crystal, space group, system, functional, surface formation energy [J/m^2]
Ta3C2, R-3c, "(10-11) surface, 9.0 Å film", DFT-PBEsol, 3.6
YbNi₄As₂, P4₂/mnm, "(001) slab, 5.5 Å thin film", DFT (r2SCAN), 1.6